## TaNbW6S12Se4 [Imm2]
SevenNet-0 (machine-learned potential) results
remark: doubtful: it includes the strain energy of another functional's geometry
energy of mixing from NbW3S6Se2 and TaW3S6Se2 in the P-6m2 structure: -0.346 meV/atom